a Ga vacancy near the interface of SiO2 on GaN(1-100), 0.6 Å into the GaN from interface 2, at a site bonded to 3 N + 1 O / r2SCAN meta-GGA (remark: one site in one model; a metastable level in HSE06; a nearby site is lower; a lower state of another sort isn't counted; includes a wider rearrangement of the stack; not converged with the cell's size; the same calculation in HSE06 missed its lab check) / Fermi level position above the GaN VBM where the stable charge state changes between -1 and -2 2.16 eV
a Si dangling bond (backed by three N) with added S near the interface of Si3N4 on the polar faces of GaN, 1.0 Å into the amorphous Si3N4 from interface 2, the N face, (000-1), of GaN against Si3N4 / r2SCAN meta-GGA (remark: one site in one model; a metastable level in HSE06; a lower structure may be missing; the passivant also bonds to other atoms; its rebonding leaves an atom further out short of a bond; involves a charge at which the stack's own anions bond to each other; the same calculation in HSE06 missed its lab check) / Fermi level position above the GaN VBM where the stable charge state changes between +1 and 0 1.65 eV